{"formula": "tausonite (strontium titanium oxide)", "case": "substitutional selenium on the oxygen site (SeO), 1 in every 24 substituted", "observed": "undoped SrTiO3 (cubic perovskite, Pm-3m): band gap 3.2 eV", "xc": "HSE06", "remark": "doubtful: the cell's symmetry or starting geometry may have kept it from a lower structure", "calculated maximum bandgap in the neighbourhood of the Fermi energy [eV]": 2.462, "calculated E_gap (HOMO-LUMO) [eV]": 2.462}
{"formula": "WSSe", "sg": "Pmma", "xc": "PBEsol", "remark": "doubtful: it includes the strain energy of another functional's geometry", "formation energy from the elements [eV atom⁻¹]": -0.76}